Simulation summary

W4Ag (I4/mmm) by SCAN -> density of states N(E) averaged over approximately EF ± 0.2 eV 0.827 states/eV per atom
MgZnGeSb2 (P-6m2) by WC -> density of states N(E) averaged over approximately EF ± 0.2 eV 0.363 states/eV per atom
MnFe3 (P4/mmm), +3% biaxial strain in the (100) plane by LDA (VWN) -> density of states N(E) averaged over approximately EF ± 0.2 eV 1.125 states/eV per atom, average band velocity magnitude at EF 2.448 10⁵ m/s, spin polarization ratio near the Fermi energy 37.59 %, largest single-site spin moment (m_max) 2.322 μB
CrB-type NdGa, -2% biaxial strain in the (010) plane by DFT-PBE -> density of states N(E) averaged over approximately EF ± 0.2 eV 2.393 states/eV per atom, average band velocity magnitude at EF 1.202 10⁵ m/s, spin polarization ratio near the Fermi energy 53.19 %, largest single-site spin moment (m_max) 3.172 μB, energy difference ΔE with respect to the unstrained lattice 5.881 meV/atom, avg. in-plane stress (+ = tension) -1.659 GPa
Ga3P2Sb (P3m1) by DFT (LDA) -> density of states N(E) averaged over approximately EF ± 0.2 eV 0.037 states/eV per atom
VCo3Si4 (R3) by DFT-PBEsol -> density of states N(E) averaged over approximately EF ± 0.2 eV 0.911 states/eV per atom
TaWS3Te (P3m1) by rev-vdW-DF2 -> density of states N(E) averaged over approximately EF ± 0.2 eV 0.456 states/eV per atom
Ta2TiVC4 (C2/m), +2% uniaxial strain along [010] by DFT-PBE -> density of states N(E) averaged over approximately EF ± 0.2 eV 0.413 states/eV per atom
WRuIrCo (Pmmm), +1.5% uniaxial strain along [100] by DFT-PBE -> density of states N(E) averaged over approximately EF ± 0.2 eV 0.526 states/eV per atom, average band velocity magnitude at EF 4.707 10⁵ m/s
CrMnTe2 (R3m) by DFT-PBEsol -> density of states N(E) averaged over approximately EF ± 0.2 eV 0.494 states/eV per atom, average band velocity magnitude at EF 3.519 10⁵ m/s, largest single-site spin moment (m_max) 4.289 μB
Na2NiAs2 (Cmcm) by DFT (LDA) -> density of states N(E) averaged over approximately EF ± 0.2 eV 0.235 states/eV per atom
layered perovskite Sr2MoO4 (I4/mmm), +1.2% uniaxial strain along [110] by DFT-PBEsol -> density of states N(E) averaged over approximately EF ± 0.2 eV 0.367 states/eV per atom, energy difference ΔE with respect to the unstrained lattice 1.026 meV/atom, uniaxial stress (tension positive) 1.981 GPa
TiSi (Cmmm), +2% uniaxial strain along [010] by WC -> density of states N(E) averaged over approximately EF ± 0.2 eV 0.621 states/eV per atom
ScInGeO (R-3m) by DFT (LDA) -> density of states N(E) averaged over approximately EF ± 0.2 eV 0.366 states/eV per atom
MnNiP (P-62m), -3.6% biaxial strain in the (0001) plane by revTPSS -> density of states N(E) averaged over approximately EF ± 0.2 eV 0.500 states/eV per atom, spin polarization ratio near the Fermi energy -41.08 %, largest single-site spin moment (m_max) 2.159 μB
TaNbC2 (R-3m), +1.5% uniaxial strain along [0001] by DFT-PBEsol -> density of states N(E) averaged over approximately EF ± 0.2 eV 0.338 states/eV per atom, average band velocity magnitude at EF 7.518 10⁵ m/s, energy difference ΔE with respect to the unstrained lattice 3.408 meV/atom, uniaxial stress (tension positive) 6.739 GPa